First-principles data

Formula  Symmetry  Case  Method  Remark  Result
ScHfCoZn  P4mm  (110)-oriented surface, 6.7 Å film  DFT (r2SCAN)  -  D(E) averaged from about 0.2 eV below to about 0.2 eV above E_F 0.574 states/eV per atom; spin polarization P close to the Fermi level 2.05 %; largest on-site spin moment 1.450 Bohr magnetons
HfZrAg  I4mm  -  DFT (PBEsol)  -  D(E) averaged from about 0.2 eV below to about 0.2 eV above E_F 0.517 states/eV per atom; avg. Fermi velocity v_F 4.400 10⁵ m/s; Hill-averaged shear modulus G_H 49.41 GPa; Hill-averaged Young's modulus 130.2 GPa; elastic modulus C11 183.8 GPa; elastic modulus C12 65.03 GPa
Hf3Zr3GaBi2  P-62m  -  hybrid DFT (HSE06)  -  D(E) averaged from about 0.2 eV below to about 0.2 eV above E_F 0.272 states/eV per atom
Y5Sc4Rh4  I4/m  (110)-oriented surface, 8.3 Å film  DFT (PBEsol)  -  D(E) averaged from about 0.2 eV below to about 0.2 eV above E_F 1.350 states/eV per atom
CaY2Ru  P4/mmm  (110) surface, 7.2 Å film  hybrid DFT (HSE06)  -  D(E) averaged from about 0.2 eV below to about 0.2 eV above E_F 0.856 states/eV per atom
MgRuGa  -  (100) film, about 10 Å thick (on the ordered crystal's own axes), with Zn for the outermost Ga  hybrid DFT (HSE06)  -  D(E) averaged from about 0.2 eV below to about 0.2 eV above E_F 0.417 states/eV per atom
CaMn2NP  Cmcm  (100)-oriented surface, 5.3 Å film  DFT (r2SCAN)  -  D(E) averaged from about 0.2 eV below to about 0.2 eV above E_F 0.433 states/eV per atom; spin polarization P close to the Fermi level 25.35 %; largest on-site spin moment 2.941 Bohr magnetons
Ca3Pt2Au  Cmmm  (100)-oriented surface, 9.8 Å film  DFT (PBEsol)  -  D(E) averaged from about 0.2 eV below to about 0.2 eV above E_F 0.314 states/eV per atom
Hf2TaSe4Te2  C2/m  nanosheet, 2 layers  SCAN+rVV10  -  D(E) averaged from about 0.2 eV below to about 0.2 eV above E_F 0.354 states/eV per atom
Pd2NiTe6  P-31m  (10-10)-oriented surface, 11.9 Å film  hybrid DFT (HSE06)  doubtful  D(E) averaged from about 0.2 eV below to about 0.2 eV above E_F 0.393 states/eV per atom
Rh2WO6  P42/mnm  (001) surface, 9.0 Å film  BLYP  -  D(E) averaged from about 0.2 eV below to about 0.2 eV above E_F 0.482 states/eV per atom
NiSbTe  P213  (001)-oriented surface, 12.5 Å film  DFT (r2SCAN)  -  D(E) averaged from about 0.2 eV below to about 0.2 eV above E_F 0.471 states/eV per atom